Simulation summary

At the r2SCAN+D3(BJ) level, CsGeIBr$_{2}$ (P4/mmm, no. 123) shows an electron band mass of 0.09 m_0.

According to GGA-PBEsol, ScSn2TaO6 (Amm2) has a ΔE$_{f}$ of -2.42 eV/atom.